DFT results

## Y4As2TeSe (P2/m)
r²SCAN+rVV10 results
lightness (L*): 54
CIE a*: -4
CIELAB b* (+ yellow, − blue): -10
CIELAB chroma C*: 11

## Pt3Zn3Ga (R-3m)
r2SCAN results
lightness (L*): 82
CIE a*: 4
CIELAB b* (+ yellow, − blue): 14
CIELAB chroma C*: 15